First-principles data

Compound & Case & Method & Remark & Q − Q$_{self}$ for the vacancy hop, with Ta as the self-diffusing atom (barrier difference less binding) [eV] \\
\hline
Bi on Ta's site in amorphous Ta4N & mean over sites & r2SCAN meta-GGA & not checked against measurements; a learned potential made the glass; other atoms move most in some hops; some hops differ from the host atom's; only 2 sites gave a value; sites were chosen for an easy hop of the host's atom & -0.58 \\
Nb_Ta in a-Cu$_{50}$Ta$_{50}$ & mean value over the sites sampled & PBEsol on r2SCAN geometries & the same calculation in r2SCAN missed its lab check; a learned potential made the glass; only 2 sites gave a value; sites were chosen for an easy hop of the host's atom & -0.07 \\
Pd on Ta's site in amorphous Ta4N5 & mean over sites & RPBE on r2SCAN geometries & not checked against measurements; a learned potential made the glass; some hops differ from the host atom's; only 1 site gave a value; sites were chosen for an easy hop of the host's atom & 0.16 \\